First-principles data

Calculations on C18H14N8 in P-1 with r2SCAN+rVV10 shifted to the HSE06 gap yield a refractive index for 589 nm light polarised at an angle of 38° to the b-axis of 1.64, a refractive index for 589 nm light polarised at an angle of 53° to the b-axis of 1.92 and a RI at 589 nm (vibration direction 42° from a) of 2.08.

Calculations on C15H13Cl2N5Zn in C2/c with r2SCAN+rVV10 shifted to the HSE06 gap yield a RI at 589 nm (vibration direction 21° from a) of 1.63, a RI at 589 nm (33° from the c axis) of 2.10 and a refractive index n_b at 589 nm of 2.11.

With r2SCAN shifted to the HSE06 gap + spin-orbit coupling, we obtain for KTlSeO4 in Cmcm an index of refraction along a at a wavelength of 589 nm of 1.81, a refractive index n_b at 589 nm of 1.86 and an index of refraction along c at a wavelength of 589 nm of 1.83.

With r2SCAN shifted to the HSE06 gap, we obtain for cesium metaphosphate in Pnma an index of refraction along a at a wavelength of 589 nm of 1.54, a refractive index n_b at 589 nm of 1.57 and an index of refraction along c at a wavelength of 589 nm of 1.55.

Calculations on WO3 in P21/c with r2SCAN shifted to the HSE06 gap yield a principal refractive index at 589 nm (axis nearly normal to the ab plane) of 2.29, a refractive index n_b at 589 nm of 2.40 and a RI at 589 nm (vibration direction 5° from a) of 2.48. When WO3 (phase not stated) is measured, the refractive index is 2 (at 2000 nm, probably evaporated film).

Calculations on Ra4CaCu2O6(CO3) in Amm2 with r2SCAN shifted to the HSE06 gap (remark: Its Cu is formally divalent, but has no moment here. Opposed spins weren't tried, and may lie lower and have a far wider gap, so this state and its values may be false) yield an index of refraction along a at a wavelength of 589 nm of 1.95, a refractive index n_b at 589 nm of 2.06 and an index of refraction along c at a wavelength of 589 nm of 2.09.

With r2SCAN+rVV10 shifted to the HSE06 gap, we obtain for C13H9NOS in P21 a RI at 589 nm (vibration direction 30° from a) of 1.60, a RI at 589 nm (35° from the c axis) of 2.21 and a refractive index n_b at 589 nm of 2.31.

Calculations on Sm3Si6N11 in P4bm with r2SCAN shifted to the HSE06 gap yield a refractive index at 589 nm (E ⊥ c) of 2.24 and an index of refraction along c at a wavelength of 589 nm of 2.19.

With r2SCAN shifted to the HSE06 gap, we obtain for GdCrOS2 in C2/m a RI at 589 nm (vibration direction 26° from a) of 2.90, a RI at 589 nm (26° from the c axis) of 3.15 and a refractive index n_b at 589 nm of 3.33.

With r2SCAN shifted to the HSE06 gap, we obtain for RbGa(HPO3)2 in P63mc a refractive index at 589 nm (E ⊥ c) of 1.62 and an index of refraction along c at a wavelength of 589 nm of 1.60.

Calculations on Sr14Sn3P12 in R3 with r2SCAN+rVV10 shifted to the HSE06 gap yield a refractive index at 589 nm (E ⊥ c) of 3.46 and an index of refraction along c at a wavelength of 589 nm of 3.53.

With r2SCAN+U shifted to the HSE06 gap, we obtain for ThPaV2O8 in I-4 a refractive index at 589 nm (E ⊥ c) of 2.46 and an index of refraction along c at a wavelength of 589 nm of 2.49.

With r2SCAN+rVV10 shifted to the HSE06 gap, we obtain for TbBrCl2 in C2/m a RI at 589 nm (16° from the c axis) of 1.79, a RI at 589 nm (vibration direction 35° from a) of 1.82 and a refractive index n_b at 589 nm of 1.84.

Calculations on YBO2Te in Cmc21 with r2SCAN shifted to the HSE06 gap yield an index of refraction along a at a wavelength of 589 nm of 2.66, a refractive index n_b at 589 nm of 2.11 and an index of refraction along c at a wavelength of 589 nm of 2.19.

Calculations on K2NaInBr4 in P2/m with r2SCAN+rVV10 shifted to the HSE06 gap yield a RI at 589 nm (vibration direction 8° from a) of 1.88, a refractive index n_b at 589 nm of 1.88 and a principal refractive index at 589 nm (axis nearly normal to the ab plane) of 1.90.

With r2SCAN+rVV10 shifted to the HSE06 gap, we obtain for GeIBr in P3m1 a refractive index at 589 nm (E ⊥ c) of 2.93 and an index of refraction along c at a wavelength of 589 nm of 2.74.